r2SCAN predicts that 4H-SiC, doped with 10^17.9 cm⁻³ Al, grown at 1750 °C with anion share 0.8 (remark: an upper limit) has a log10 of the compensating charge per cm³ of 12.

r2SCAN+rVV10 predicts that SrPbTeO₆ [No. 149] has a volume of 15 Å³/atom.